- a regular Si-Si bond near the interface of SiO2 on Si(001) under 1.5% biaxial tension, 1.5 Å into the Si from interface 1, at a site bonded to 1 O + 3 Si: TASK (remark: one site in one model; shallow levels aren't counted) equilibrium charge state for any Fermi level position in the Si gap 0.00 e